protolytic elimination of HBr from BBr3 + HI to form BBr2I in the gas phase by ωB97M-V//ωB97X-D3(BJ) → enthalpy of reaction at 298 K 17.3 kJ/mol, reaction Gibbs energy ΔrG at 100 °C and 1 bar 13.9 kJ/mol, reaction Gibbs energy ΔrG at 200 °C and 1 bar 13.0 kJ/mol, reaction Gibbs energy ΔrG at 300 °C and 1 bar 12.2 kJ/mol, reaction Gibbs energy ΔrG at 400 °C and 1 bar 11.3 kJ/mol
gas-phase reaction ZrCp2Me2 + HF → ZrCp2MeF + CH4 by r²SCAN-D4//PBE0-D3(BJ) (remark: not checked against measurements) → reaction enthalpy at 298 K -224.4 kJ/mol
SiBr4 + SiCl2 → SiBr3SiBrCl2 (insertion, gas phase) by ωB97M-V//ωB97X-D3(BJ) → enthalpy of reaction at 298 K -140.0 kJ/mol, reaction Gibbs energy ΔrG at 100 °C and 1 bar -79.4 kJ/mol, reaction Gibbs energy ΔrG at 200 °C and 1 bar -61.9 kJ/mol, reaction Gibbs energy ΔrG at 300 °C and 1 bar -44.4 kJ/mol, reaction Gibbs energy ΔrG at 400 °C and 1 bar -26.8 kJ/mol
the gas-phase oxidative addition Ni(CO)3 + CH3CH2I → Ni(C2H5)I(CO)3 by PW6B95-D3(BJ)//ωB97X-D3(BJ) (remark: the same calculation in ωB97M-V missed its lab check on transition metals' reaction enthalpies; the path may end in a higher isomer of the product) → enthalpy of reaction at 298 K -4.8 kJ/mol
gas-phase oxidative addition RhCp(CO) + H2 → RhH2Cp(CO) by PBE0-D3(BJ)//ωB97X-D3(BJ) (remark: the same calculation in ωB97M-V missed its lab check on transition metals' reaction enthalpies) → enthalpy of reaction at 298 K -158.7 kJ/mol
gas-phase reaction RuCp(dmpd) + NH3 → Ru(dmpd)(NH2) + CpH, dmpd: 2,4-dimethylpentadienyl by ωB97M(2)//PBE0-D3(BJ) (remark: not checked against measurements) → reaction enthalpy at 298 K 266.8 kJ/mol
the gas-phase reaction SnH3(NHtBu) → SnH3(NH2) + Me2C=CH2 by CCSD(T)//PBE0-D3(BJ) (remark: not checked against measurements) → reaction enthalpy at 298 K 63.5 kJ/mol
gas-phase reaction Sb(NEtMe)3 + NH3 → Sb(NH2)(NEtMe)2 + HNEtMe by r²SCAN-D4//PBE0-D3(BJ) (remark: not checked against measurements) → reaction enthalpy at 298 K 3.0 kJ/mol
the gas-phase oxidative addition RhCp + SiH2Cl2 → RhH(SiHCl2)Cp by CCSD(T)//ωB97X-D3(BJ) (remark: the same calculation in ωB97M-V missed its lab check on transition metals' reaction enthalpies) → enthalpy of reaction at 298 K -236.2 kJ/mol
gas-phase reaction Cd(OiPr)2 → Cd(OH)(OiPr) + propene by ωB97M-V//PBE0-D3(BJ) (remark: not checked against measurements) → reaction enthalpy at 298 K 60.0 kJ/mol, reaction free energy at 298 K and 1 bar 3 kJ/mol, reaction free energy at 500 K and 1 bar -38 kJ/mol, reaction free energy at 700 K and 1 bar -79 kJ/mol
the gas-phase reaction SiH3(OSiH3) → SiH2 + SiH3(OH) by ωB97M-V//PBE0-D3(BJ) (remark: not checked against measurements) → reaction enthalpy at 298 K 322.3 kJ/mol, reaction free energy at 298 K and 1 bar 278 kJ/mol, reaction free energy at 500 K and 1 bar 245 kJ/mol, reaction free energy at 700 K and 1 bar 211 kJ/mol
oxidative addition Ni(PF3)3(g) + H2O(g) → NiH(OH)(PF3)3(g) by ωB97M-V//ωB97X-D3(BJ) (remark: this method missed its lab check on transition metals' reaction enthalpies; a species has a lower, rearranged form) → enthalpy of reaction at 298 K 71.8 kJ/mol, reaction Gibbs energy ΔrG at 100 °C and 1 bar 124.7 kJ/mol, reaction Gibbs energy ΔrG at 200 °C and 1 bar 139.1 kJ/mol, reaction Gibbs energy ΔrG at 300 °C and 1 bar 153.2 kJ/mol, reaction Gibbs energy ΔrG at 400 °C and 1 bar 167.2 kJ/mol
GeH4 + SiH2 → GeH3SiH3 (insertion, gas phase) by PBE0-D3(BJ)//ωB97X-D3(BJ) → enthalpy of reaction at 298 K -258.5 kJ/mol
gas-phase reaction MoOBr4 → MoBr4 + O by CCSD(T)//PBE0-D3(BJ) (remark: not checked against measurements) → reaction enthalpy at 298 K 449.2 kJ/mol
the gas-phase abstraction ZnCl2 + SiH3 → ZnCl + SiH3Cl by PBE0-D3(BJ)//ωB97X-D3(BJ) → enthalpy of reaction at 298 K -28.3 kJ/mol
the gas-phase reaction RuF6 + NH3 → RuF5(NH2) + HF by PBE0-D3(BJ) (remark: not checked against measurements; the functionals disagree widely) → reaction enthalpy at 298 K -131.9 kJ/mol, ΔS of reaction at T = 298 K and p = 1 bar 6 J/(mol K)
vapor-phase ligand metathesis of SiF4 with Al(C2H5)3 giving SiF3CH2CH3 and Al(C2H5)2F by PW6B95-D3(BJ)//ωB97X-D3(BJ) (remark: not checked against measurements) → enthalpy of reaction at 298 K -77.1 kJ/mol
the gas-phase reaction Al(CH3CH(CH3)O)Cl2 → Al(CH3CHO)Cl2 + CH3 by ωB97M-V//PBE0-D3(BJ) (remark: not checked against measurements) → reaction enthalpy at 298 K 366.5 kJ/mol
gas-phase reaction Te(NEtMe)2 → TeH(NEtMe) + MeN=CHMe by ωB97M-V//PBE0-D3(BJ) (remark: not checked against measurements) → reaction enthalpy at 298 K 48.0 kJ/mol, reaction free energy at 298 K and 1 bar -9 kJ/mol, reaction free energy at 500 K and 1 bar -50 kJ/mol, reaction free energy at 700 K and 1 bar -91 kJ/mol
oxidative addition Co(CO)3(g) + SiH4(g) → CoH(SiH3)(CO)3(g) by CCSD(T)//ωB97X-D3(BJ) (remark: the same calculation in ωB97M-V missed its lab check on transition metals' reaction enthalpies; the bond is only partly broken in the product) → enthalpy of reaction at 298 K -76.5 kJ/mol
gas-phase reaction AlMe2(NHtBu) → AlMe2(NH2) + Me2C=CH2 by ωB97M(2)//PBE0-D3(BJ) (remark: not checked against measurements) → reaction enthalpy at 298 K 59.7 kJ/mol
gas-phase reaction Rh(iPr-amd)(cod) + H2 → RhH(cod) + HiPr-amd, cod: 1,5-cyclooctadiene, iPr-amd: N,N'-diisopropylacetamidinato by r²SCAN-D4//PBE0-D3(BJ) (remark: not checked against measurements) → reaction enthalpy at 298 K 139.2 kJ/mol
the gas-phase reaction CF2O → CFO + F by ωB97M-V//PBE0-D3(BJ) in PySCF → reaction enthalpy at 298 K 512.2 kJ/mol
the gas-phase reaction SiBr3I → SiBr2I + Br by ωB97M(2)//PBE0-D3(BJ) (remark: not checked against measurements) → reaction enthalpy at 298 K 363.3 kJ/mol
gas-phase reaction GaH2(OiPr) → GaH + iPrOH by PBE0-D3(BJ) (remark: not checked against measurements) → reaction enthalpy at 298 K 127.8 kJ/mol, ΔS of reaction at T = 298 K and p = 1 bar 145 J/(mol K)
vapor-phase ligand metathesis of WCl6 with SiH2Cl2 giving WHCl5 and SiHCl3 by ωB97M-V//ωB97X-D3(BJ) (remark: not checked against measurements) → enthalpy of reaction at 298 K -27.7 kJ/mol, reaction Gibbs energy ΔrG at 100 °C and 1 bar -38.3 kJ/mol, reaction Gibbs energy ΔrG at 200 °C and 1 bar -41.3 kJ/mol, reaction Gibbs energy ΔrG at 300 °C and 1 bar -44.3 kJ/mol, reaction Gibbs energy ΔrG at 400 °C and 1 bar -47.3 kJ/mol
gas-phase reaction Cu(P(CH3)3)Cp → Cu(P(CH3)3) + Cp by ωB97M-V//PBE0-D3(BJ) (remark: not checked against measurements; unsure, as CCSD(T) disagrees) → reaction enthalpy at 298 K 363.1 kJ/mol
gas-phase reaction SnBr4 + H2O → SnBr3(OH) + HBr by ωB97M-V//PBE0-D3(BJ) (remark: not checked against measurements) → reaction enthalpy at 298 K 70.9 kJ/mol, reaction free energy at 298 K and 1 bar 61 kJ/mol, reaction free energy at 500 K and 1 bar 54 kJ/mol, reaction free energy at 700 K and 1 bar 46 kJ/mol
gas-phase reaction TaCl4(NHEt) → TaHCl4 + HN=CHMe by ωB97M(2)//PBE0-D3(BJ) (remark: not checked against measurements) → reaction enthalpy at 298 K 208.5 kJ/mol
gas-phase reaction Rh(MeCp)(chd) → Rh(cyclo[CH2CHCHCHCHCH])(MeCp) + H, chd: 1,3-cyclohexadiene by PBE0-D3(BJ) (remark: not checked against measurements) → reaction enthalpy at 298 K 335.3 kJ/mol, molar reaction entropy at 298 K, 1 bar 130 J/(mol K)
the gas-phase ligand exchange NbI5 + SiH3N(CH3)2 → Nb(N(CH3)2)I4 + SiH3I by PW6B95-D3(BJ)//ωB97X-D3(BJ) (remark: not checked against measurements) → enthalpy of reaction at 298 K -34.5 kJ/mol
gas-phase reaction Rh(CH2CHCHCH2)Cp → Rh(CH2CHCHCH2) + Cp by rev-vdW-DF2//PBE0-D3(BJ) (remark: not checked against measurements) → reaction enthalpy at 298 K 436.5 kJ/mol